First-principles data

Crystal  Case  Method  Remark  N↑ − N↓ summed over all Cu atoms [electrons]  N↑ − N↓ summed over all Hf atoms [electrons]  N↑ − N↓ summed over all N atoms [electrons]  N↑ − N↓ summed over all O atoms [electrons]
monoclinic hafnium(IV) oxide  copper at an interstitial site adjacent to substitutional nitrogen on the oxygen site, defect charge -1, S = 1/2, O position (4 × Hf, d_avg = 2.20 Å), ~C1 point symmetry  r2SCAN on HSE06 geometries  this charge is never the stable one  0.27  0.38  0.01  0.35